[hybrid DFT (HSE06)] Zr₂Te (C2/m), neutral vacant Zr site (next to 5 Te and 8 Zr), 36-atom simulation cell: average DOS within approximately ±0.4 eV of the Fermi level = 0.526 states/eV per atom
[r²SCAN+SOC] Sc₆WSi₇ (C2/c), distant pair (remark: doubtful: the average over energy may be far from the value at the Fermi level itself, and can even change the other way): average DOS within approximately ±0.4 eV of the Fermi level = 0.463 states/eV per atom
[hybrid DFT (HSE06)] CrNi₃ (P6₃/mmc), neutral vacant Cr site, 24-atom simulation cell: average DOS within approximately ±0.4 eV of the Fermi level = 0.397 states/eV per atom, spin polarisation in the vicinity of the Fermi level = -22.97 %, net magnetic moment of the simulation cell (spin only) = 7.154 Bohr magnetons, maximum local spin moment = 3.557 Bohr magnetons
[DFT (LDA)] Hf₃Zr₃CoSb₂ (P6̄2m): average DOS within approximately ±0.4 eV of the Fermi level = 0.860 states/eV per atom
[r²SCAN+rVV10] Mg₄Rh₃Ni (R3̄m), Zn incorporated on the Mg sublattice (next to 3 Ni and 5 Rh), 1 out of 16: average DOS within approximately ±0.4 eV of the Fermi level = 0.504 states/eV per atom
[hybrid DFT (HSE06)] Sc₄AgZn₂Al (R3̄m), neutral vacant Zn site, 32-atom simulation cell: average DOS within approximately ±0.4 eV of the Fermi level = 0.535 states/eV per atom
[WC] L12 Pt₃Sn (Pm3̄m), Mo incorporated on the Sn sublattice, 1 out of 8: average DOS within approximately ±0.4 eV of the Fermi level = 0.521 states/eV per atom, spin polarisation in the vicinity of the Fermi level = 9.76 %, net magnetic moment of the simulation cell (spin only) = 0.966 Bohr magnetons, maximum local spin moment = 0.585 Bohr magnetons
[r²SCAN+SOC] W3MoCu2Al10 (P4/mmm), Pb substituting for Al (next to 6 Al, 2 Cu, 1 Mo and 3 W), 1 in 20: average DOS within approximately ±0.4 eV of the Fermi level = 0.193 states/eV per atom
[r²SCAN+D3(BJ)-ATM+SOC] B2 PdAl, Ge incorporated on the Pd sublattice, 1 out of 16: average DOS within approximately ±0.4 eV of the Fermi level = 0.281 states/eV per atom
[OFR2] ThFe₂Ge₂ (I4/mmm): average DOS within approximately ±0.4 eV of the Fermi level = 0.746 states/eV per atom
[vdW-DF-cx] In6AsSb5 (Amm2): average DOS within approximately ±0.4 eV of the Fermi level = 0.341 states/eV per atom
[optB86b-vdW] YB₆ (Pm3̄m): average DOS within approximately ±0.4 eV of the Fermi level = 0.123 states/eV per atom
[GAM] Ag3Cu2Al (P3m1): average DOS within approximately ±0.4 eV of the Fermi level = 0.279 states/eV per atom
[HSE12s] MgLaPtGe2 (I-4m2): average DOS within approximately ±0.4 eV of the Fermi level = 0.204 states/eV per atom
[DFT (LDA)] Ca₂Ni₃CuGa₄ (P4̄m2), neutral antisite Cu on the Ni sublattice (5-fold site), 30-atom simulation cell: average DOS within approximately ±0.4 eV of the Fermi level = 0.552 states/eV per atom
[hybrid DFT (HSE06)] Ta₈Zn (I4/mmm): average DOS within approximately ±0.4 eV of the Fermi level = 0.736 states/eV per atom
[hybrid DFT (HSE06)] Ti₃IrCo₂ (P3̄m1): average DOS within approximately ±0.4 eV of the Fermi level = 0.380 states/eV per atom, spin polarisation in the vicinity of the Fermi level = 59.37 %, maximum local spin moment = 1.817 Bohr magnetons
[r²SCAN+rVV10] Ti₃NbZn₈ (P3m1): average DOS within approximately ±0.4 eV of the Fermi level = 0.527 states/eV per atom, spin polarisation in the vicinity of the Fermi level = -22.19 %, maximum local spin moment = 1.244 Bohr magnetons
[HSEsol] Y₂Ir₃PtSi₄ (P4̄m2), neutral vacant Ir site (4-fold site), 30-atom simulation cell: average DOS within approximately ±0.4 eV of the Fermi level = 0.351 states/eV per atom
[MS-PBEl] Ti5Si3 (P63/mcm), Ir substituting for Si, 1 in 12: average DOS within approximately ±0.4 eV of the Fermi level = 0.732 states/eV per atom
[DFT (r2SCAN)] Y₂Rh₃Cu (R3̄m), Au incorporated on the Cu sublattice, 1 out of 4: average DOS within approximately ±0.4 eV of the Fermi level = 0.701 states/eV per atom
[HISS] Ta₅MoN₆ (P6̄), neutral antisite Mo on the Ta sublattice (site 3 of 4), 36-atom simulation cell: average DOS within approximately ±0.4 eV of the Fermi level = 0.232 states/eV per atom
[DFT (r2SCAN)] YAu2GaAl (P4/nmm): average DOS within approximately ±0.4 eV of the Fermi level = 0.413 states/eV per atom
[hybrid DFT (HSE06)] Ca2HfPt7P3 (F222), Co substituting for Pt (site 2 of 4), 1 in 14: average DOS within approximately ±0.4 eV of the Fermi level = 0.283 states/eV per atom
[DFT (r2SCAN)] Ge₅Te₆ (C2/m): average DOS within approximately ±0.4 eV of the Fermi level = 0.487 states/eV per atom
[mBEEF] NiRh₃Al₈ (Pm3̄m): average DOS within approximately ±0.4 eV of the Fermi level = 0.432 states/eV per atom, mixing energy relative to RhAl₂ and NiAl₂ in the Fm3̄m structure = 5.866 meV/atom
[hybrid DFT (HSE06)] ordered Sc₃In₀.₅Ga₀.₅ (P4/mmm): average DOS within approximately ±0.4 eV of the Fermi level = 1.160 states/eV per atom
[PBEsol+SOC] Ca₂IrRh₃ (R3̄m): average DOS within approximately ±0.4 eV of the Fermi level = 1.044 states/eV per atom
[hybrid DFT (HSE06)] Ca₄Al₃Si (Pmm2), neutral H interstitial, 32-atom simulation cell: average DOS within approximately ±0.4 eV of the Fermi level = 0.411 states/eV per atom
[DFT (r2SCAN)] Hf₄Bi₅Sb₃ (Fmm2) (remark: doubtful): average DOS within approximately ±0.4 eV of the Fermi level = 0.337 states/eV per atom
[hybrid DFT (HSE06)] Ti₄Co₇Ge₆ (Im3̄m), Ni incorporated on the Ti sublattice, dopant: Ni, 25%: average DOS within approximately ±0.4 eV of the Fermi level = 0.297 states/eV per atom
[DFT (PBEsol)] Nd2Ru2O7 (I41/amd), N substituting for O (next to 4 Nd), 1 in 28: average DOS within approximately ±0.4 eV of the Fermi level = 1.600 states/eV per atom, spin polarisation in the vicinity of the Fermi level = 60.70 %, net magnetic moment of the simulation cell (spin only) = 20.74 Bohr magnetons, maximum local spin moment = 2.772 Bohr magnetons